Computed values

DFT (r2SCAN) predicts that orthorhombic Zn2Hg5CdS4Se4 (Amm2) has a mixing energy relative to Cd3ZnS2Se2 and Hg3ZnS2Se2 in the Pmm2 structure of 0.684 meV/atom.